Computed values

With r2SCAN+rVV10, we obtain for NdGaSb₂ [I4̄2d] an equilibrium crystal shape (ECS) elongation of 1.12, a Wulff shape flatness of 1, an area fraction of the dominant facet family in the Wulff shape of 40 %, a weighted surface energy γ̄ (Wulff shape) of 0.87 J/m^2, a formation energy E_f of 5 nm NPs of -0.599 eV per atom and a sphericity (Wulff construction) of 0.94.
With r2SCAN+rVV10, we obtain for GaSiO₃ [C2/c] an incompressibility of 137 GPa.
Calculations on ZrNi₄As₂ [P4₂/mnm] with r2SCAN+rVV10 (remark: the magnetic order is undecided) yield a total magnetic moment per atom of 0.1 μ_B/atom.
With DFT-r2SCAN, we obtain for ScHf₅Si₄ [P4/m] an equilibrium crystal shape (ECS) elongation of 1.04, a Wulff shape flatness of 1, a weighted surface energy γ̄ (Wulff shape) of 2.01 J/m^2, a formation energy E_f of 5 nm NPs of -0.531 eV per atom and a sphericity (Wulff construction) of 0.96.
With r2SCAN+rVV10, we obtain for RhCu2Zn5 [P4/mmm] an average volume per atom of 13 A^3/atom.
With DFT-r2SCAN, we obtain for ZrNb₃ [Immm] an average volume per atom of 19 A^3/atom.
Calculations on the (100) Ag₃TaTe₄ surface [P4̄3m] with DFT-r2SCAN yield an E_surf of 0.3 J/m^2.
Calculations on an interstitial Ag atom (Agᵢ) in SnTaO₃ [C2] with a hydrogen-like model (on r2SCAN's band mass) (remark: a hydrogen-like estimate) yield a donor ionisation energy (EC − ED) of 0.00 eV and a depth of the deepest CTL from the closest band edge of 0.01 eV.